{"formula": "low quartz (SiO2)", "case": "phosphorus atom occupying an oxygen lattice site (P_O), spin magnetic moments of 0 and 1 μB in charge states +5 and +4, respectively", "xc": "DD-r²SCAN", "remark": "it has rearranged away from the named sites; an unsure charge correction; one vibration describes it poorly; such values missed their lab check", "Huang Rhys factor (charge +5, from the geometry of charge +4)": 41, "effective phonon energy (charge +5, along the +5/+4 configuration coordinate) [meV]": 41, "Huang Rhys factor (charge +4, from the geometry of charge +5)": 130, "effective phonon energy (charge +4, along the +5/+4 configuration coordinate) [meV]": 23, "emission width at 0 K (electron capture at charge +5) [eV]": 0.67, "emission width at 0 K (hole capture at charge +4) [eV]": 0.53}
{"formula": "corundum (Al2O3)", "case": "antimony atom occupying an aluminum lattice site (Sb_Al), charge +1, spin 1/2, about C3 symmetry, nucleus: Sb with 6 O at 2.03 to 2.11 Å, part of the defect and with the most spin", "xc": "hybrid DFT (HSE06)", "remark": "this charge is never the stable one", "net f spin on the atom (in its PAW sphere) [electrons]": 0.010}
{"formula": "CuAu-I ordered In0.5Ga0.5As", "case": "carbon atom occupying an arsenic lattice site (C_As), In and Ga in alternate (001) planes (the real alloy is mostly random), charge -1, C2v symmetry, local vibrational mode: the 2nd highest of 3", "xc": "DFT (r2SCAN)", "harmonic wavenumber [cm-1]": 533, "harmonic wavenumber (64-site cell, one k-point) [cm-1]": 538, "harmonic wavenumber (¹³C in place of ¹²C at the defect's C) [cm-1]": 513}
{"formula": "wurtzite AlN with Sc on 50% of the cation sites", "case": "(0001) film at -3% biaxial strain, one quasi-random Al24Sc24N48 cell", "xc": "r²SCAN+rVV10", "mean Born effective charge of Al (perpendicular to c) [e]": 2.68, "mean Born effective charge of Al (along c) [e]": 2.79, "mean Born effective charge of Sc (perpendicular to c) [e]": 3.05, "mean Born effective charge of Sc (along c) [e]": 3.20, "mean Born effective charge of N (perpendicular to c) [e]": -2.86, "mean Born effective charge of N (along c) [e]": -2.99}